First-principles data

- Cs2CeV3F12 (space group R-3m): HSE calculated minimum direct band gap 0.10 eV
- K2CdFeF6 (space group I4/mmm): HSE calculated minimum direct band gap 2.56 eV
- AgC2N2H4S (space group P-1): HSE calculated minimum direct band gap 4.42 eV, calculated Eg^SOC 4.31 eV
- C7H4O2ClF (space group P-1): HSE calculated minimum direct band gap 4.47 eV, calculated Eg^SOC 4.30 eV
- Ba4SbAsBr2 (space group P2/m): HSE calculated minimum direct band gap 1.44 eV, calculated Eg^SOC 1.35 eV, calculated SOC-corrected minimum direct gap 1.35 eV
- NH4Br (ammonium bromide) (space group P-43m): HSE calculated minimum direct band gap 5.58 eV, calculated Eg^SOC 5.41 eV
- KTiBr4 (space group P-1): HSE calculated minimum direct band gap 2.94 eV
- SrTe3O8 (space group P42/m): HSE calculated minimum direct band gap 3.76 eV, calculated Eg^SOC 3.68 eV, calculated SOC-corrected minimum direct gap 3.72 eV
- orthoferrite YFO: HSE calculated minimum direct band gap 3.66 eV [experimental value: band gap 2.6 eV (n-type)]
- K2Hg(SeO3)2 (space group R-3m): HSE calculated minimum direct band gap 3.79 eV, calculated Eg^SOC 3.64 eV, calculated SOC-corrected minimum direct gap 3.74 eV
- (C4H8O2S2)(C4H6O4) (space group P-1): r2SCAN+rVV10 calculated minimum direct band gap 4.93 eV
- HfFeRuGe (space group F-43m): HSE calculated minimum direct band gap 1.30 eV, calculated Eg^SOC 1.24 eV, calculated SOC-corrected minimum direct gap 1.28 eV
- Ac2MgN2Br2 (space group I4/mmm): r2SCAN+rVV10 calculated minimum direct band gap 1.55 eV, calculated Eg^SOC 1.00 eV
- K2TlCd2F7 (space group I4/mmm): HSE calculated minimum direct band gap 6.04 eV, calculated Eg^SOC 5.68 eV, calculated SOC-corrected minimum direct gap 5.79 eV
- LaMnSbO6 (space group P312): GW (G₀W₀@r2SCAN) calculated minimum direct band gap 4.43 eV, calculated Eg^SOC 4.42 eV, Z(VBM) 0.72, renormalisation factor Z at the conduction-band minimum 0.72
- Cs2RbVOF5 (space group I4mm): r2SCAN+U calculated minimum direct band gap 2.33 eV